Simulation summary

Task: estimate the PBE0-D3(BJ)/SMD//B3LYP-D4 result for Si–N bond cleavage by OH⁻ at SiF2-NH in the SiF2NH(SiH2NH)3 ring (silicon nitride cluster model) in aqueous solution (with 3 extra explicit water molecules and 1 M etchant, via an associative route) (remark: this method missed its lab check).
Answer: Gibbs free energy of the product complex relative to the separated reactants at 25 °C -60.5 kJ/mol

Task: estimate the HSE06 on r2SCAN+rVV10 geometries result for Sr,Mo-codoped polar orthorhombic ZrO2 (Pca2₁) with 6.25% Sr and 6.25% Mo on the cation sites (no applied stress, one quasirandom Zr28Sr2Mo2O64 supercell, single-domain homogeneous reversal by way of the T phase (P4_2/nmc)) (remark: not checked against measurements; the path passes a structure below both polar states; probably an upper bound).
Answer: energy barrier to polarisation reversal, ΔE_b 2.4 meV per formula unit

Task: estimate the PBEsol ΔSCF on r2SCAN geometries result for the Si(B)-As(B) associate in cubic AsB (charge -1, atom: As with 4 As at 2.38 to 2.72 Å and 1 Si at 2.52 Å, part of the defect) (remark: such values missed their lab check; one k-point can split like atoms by about 0.3 eV).
Answer: change in arsenic 3d binding energy from its perfect-crystal value -1.31 eV

Task: estimate the optB88-vdW//rev-vdW-DF2 result for the reaction cyclo[CCCH2CH2CHCHCH2CH2]* → cyclo[CCCH2CH2CCHCH2CH2]* + H* on Ir(100) (remark: not checked against measurements).
Answer: ΔE_rxn (species adsorbed separately) -0.42 eV